Calculations on Hf$_2$SnN (R3m) with r2SCAN+D3(BJ) yield a near-Fermi-level density of states (DOS, window half-width ≈ 0.2 eV) of 0.337 states/eV per atom, a mean Fermi speed of 6.957 10⁵ m/s, a ħω_p (directional average) of 5.313 eV, an ab-plane unscreened plasma frequency of 6.103 eV, a c-axis Drude plasma frequency of 3.194 eV and a direction-averaged resistivity scaling figure of merit (ρ$_{0λ}$) of 13.25 10⁻¹⁶ Ω m².